## ruthenium diffusion along the Σ5 (310)[001] symmetric tilt grain boundary in fcc rhodium
RPBE results
remark: the same calculation in r2SCAN missed its lab check; may depend on the cell's width
Ru interstitial/interstitialcy migration energy, [1-30] direction: 0.48 eV